First-principles data

Task: estimate the r2SCAN+rVV10 result for SrZrCl6 (R-3, no. 148).
Answer: ΔE_hull 17 meV atom⁻¹, crystal binding energy relative to isolated atoms 4.41 eV/atom and D_calc 2.90 g/cm³
Experiment gives SrZrCl6 (phase not stated) a density of 3.05 g/cm³ (298 K).

Q: What does HSE06 give for RbSbP2S6 (P21)?
A: The calculated energy band gap is 3.13 eV.

Q: What does r²SCAN give for ScIrCuSi2 (I-4m2)?
A: The shear modulus G is 54.9 GPa, the E-modulus is 148 GPa, the Poisson ratio (ν) is 0.35, the D_calc is 7.84 g/cm³, the bulk modulus is 156 GPa and the A^U is 0.37.

Task: estimate the r²SCAN result for Rb3CaF6 (P-1, no. 2).
Answer: mean Bader effective charge QB of Rb 0.90 e, mean Bader effective charge QB of Ca 1.67 e and mean Bader effective charge QB of F -0.73 e

Task: estimate the r2SCAN+rVV10 result for GaPoCl (Pnnm, no. 58).
Answer: closest Ga–Cl contact distance 2.22 Å and closest Ga–Po contact distance 2.72 Å

Task: estimate the r²SCAN result for Pd9Pt2Bi (P4/mmm, no. 123).
Answer: per-atom electron population of the occupied Pd(4d) states 9.3, mean energy of the filled palladium 4d states measured from the Fermi level -2.62 eV, per-atom electron population of the occupied Pt(5d) states 9.0, mean energy of the filled platinum 5d states measured from the Fermi level -2.80 eV, per-atom electron population of the occupied Bi(6s) states 1.7 and mean energy of the filled bismuth 6s states measured from the Fermi level -11.43 eV

Task: estimate the r2SCAN+U result for Na3Y2MnO6 (C2/m, no. 12).
Answer: total magnetic moment per atom 0.33 μ_B/atom

Task: estimate the r²SCAN result for PrP5O14 (P21/c, no. 14).
Answer: mean Bader effective charge QB of Pr 2.47 e, mean Bader effective charge QB of P 3.88 e and mean Bader effective charge QB of O -1.56 e

Task: estimate the r²SCAN result for Na2U2HfS6 (C2/m).
Answer: net magnetization 0.26 T and spin polarization at EF 100 %

Q: What does r²SCAN give for Hf4Sn2CN (P-3m1, no. 164)?
A: The plasma frequency is 5.16 eV, the rms Fermi velocity ⟨v_F²⟩^(1/2) is 7.32 ×10⁵ m/s, the ρλ is 14.3 ×10⁻¹⁶ Ω m², the minimum plasma energy ħω_p is 2.87 eV, the largest principal value of ωp is 5.98 eV and the figure of merit ρλ along the optimal transport axis is 10.9 ×10⁻¹⁶ Ω m².

Q: What does r²SCAN give for FrTbO2 (P63/mmc, no. 194) (remark: 4f levels left out)?
A: The ΔE_hull is 24 meV atom⁻¹, the D_calc is 8.84 g/cm³ and the formation enthalpy with spin-orbit coupling is -2.787 eV/atom.

Task: estimate the r²SCAN result for BaPb2BrF5 (P4/nmm, no. 129).
Answer: E(VB) − E(VB−1) 0.00 eV

Q: What does r2SCAN+rVV10 shifted to the HSE06 gap give for Na2ZnBr4 (Pnma, no. 62)?
A: The refractive index at 589 nm for light polarized along a is 1.75, the index of refraction along b at a wavelength of 589 nm is 1.75 and the refractive index nc at 589 nm is 1.77.

Q: What does r²SCAN give for Y2P (Pnma, no. 62)?
A: The ⟨V_Bader⟩(Y) is 22.1 Å3 and the ⟨V_Bader⟩(P) is 29.8 Å3.

Task: estimate the r²SCAN result for Cs2Cu(SeO4)2·4H2O (P21/c).
Answer: valence band effective density of states Nv at room temperature 8.7e+20 cm⁻³, splitting between the top valence band and the next same-spin band 0.00 eV and energy separation between the spin-up and spin-down valence-band maxima 0.41 eV

Q: What does r²SCAN give for NaEuP2O7 (P21/c, no. 14)?
A: The CBM effective mass is 13.00 m_0.

Task: estimate the r2SCAN shifted to the HSE06 gap + spin-orbit coupling result for FrLi2I3 (P-4m2, no. 115).
Answer: n(0) 1.82, high-frequency dielectric constant ε∞ 3.30, refractive index at 589 nm 1.86, Δn (long-wavelength limit) 0.003, birefringence Δn at 589 nm 0.003 and Abbe's number 25

Task: estimate the r²SCAN result for Sr2Ni2Cu15 (R-3m).
Answer: Sr-site Vzz 1.51 ×10²¹ V/m², EFG asymmetry parameter η at the Sr site 0.00, size of the Sr NMR quadrupolar coupling CQ 11.1 MHz, highest Sr NQR frequency 1.85 MHz, Ni-site Vzz 1.44 ×10²¹ V/m² and EFG asymmetry parameter η at the Ni site 0.00

Q: What does r²SCAN give for L12 Pd3Pt?
A: The mean Bader effective charge QB of Pd is 0.08 e and the mean Bader effective charge QB of Pt is -0.23 e.

Q: What does r2SCAN+rVV10 give for Ca2Ge2Bi (P4/mbm, no. 127)?
A: The interband part of Im ε(ω) at a photon energy of 3 eV is 11 and the interband part of Im ε(ω) at a photon energy of 5 eV is 6.1.

Q: What does r²SCAN give for BaMg6Ga2 (P4/mmm, no. 123)?
A: The interband part of Im ε(ω) at a photon energy of 0.5 eV is 61, the interband part of Im ε(ω) at a photon energy of 0.75 eV is 38, the interband part of Im ε(ω) at a photon energy of 1 eV is 33, the interband part of Im ε(ω) at a photon energy of 1.25 eV is 44, the interband part of Im ε(ω) at a photon energy of 1.5 eV is 33 and the interband part of Im ε(ω) at a photon energy of 2 eV is 21.

Q: What does r²SCAN give for Ti2Ni-type Hf2Rh?
A: The interband part of Im ε(ω) at a photon energy of 0.5 eV is 36, the interband part of Im ε(ω) at a photon energy of 0.75 eV is 44, the interband part of Im ε(ω) at a photon energy of 1 eV is 47, the interband part of Im ε(ω) at a photon energy of 1.25 eV is 34, the interband part of Im ε(ω) at a photon energy of 1.5 eV is 23 and the interband part of Im ε(ω) at a photon energy of 2 eV is 19.

Task: estimate the r²SCAN result for SrIrO3 (C2/c, no. 15) (remark: elastically unstable).
Answer: D_calc 8.07 g/cm³

Task: estimate the r²SCAN result for MgPd2P (Pnma, no. 62).
Answer: Mg-site Vzz 1.12 ×10²¹ V/m², EFG asymmetry parameter η at the Mg site 0.27, size of the Mg NMR quadrupolar coupling CQ 5.40 MHz, highest Mg NQR frequency 1.60 MHz, P-site Vzz 2.04 ×10²¹ V/m² and EFG asymmetry parameter η at the P site 0.83

Q: What does r²SCAN give for SrGe (Cmcm)?
A: The ⟨V_Bader⟩(Sr) is 21.7 Å3 and the ⟨V_Bader⟩(Ge) is 36.0 Å3.

Q: What does r²SCAN give for NaRa4Bi3O12 (Im-3m)?
A: The mean Bader effective charge QB of Na is 0.89 e, the mean Bader effective charge QB of Ra is 1.64 e, the mean Bader effective charge QB of Bi is 2.55 e and the mean Bader effective charge QB of O is -1.26 e.

Q: What does r²SCAN give for MgRh3Sn2 (Cmmm, no. 65)?
A: The interband part of Im ε(ω) at a photon energy of 3 eV is 11 and the interband part of Im ε(ω) at a photon energy of 5 eV is 8.9.

Task: estimate the r²SCAN result for In2AsSe (R-3m, no. 166).
Answer: volume 23.8 Å3/atom

Task: estimate the r2SCAN+U result for Na2Fe3Cl8 (R-3, no. 148).
Answer: closest Fe–Cl contact distance 2.45 Å and closest Na–Cl contact distance 2.79 Å

Q: What does r²SCAN give for huntite CaMg3(CO3)4?
A: The m* of holes parallel to the (001) plane is 43 m_0.

Task: estimate the r²SCAN result for CsTl(HF2)2 (I422, no. 97).
Answer: CBM effective mass 1.40 m_0

Q: What does r²SCAN give for Li2Mg6Pd (P-3m1, no. 164)?
A: The interband part of Im ε(ω) at a photon energy of 3 eV is 6.3 and the interband part of Im ε(ω) at a photon energy of 5 eV is 1.6.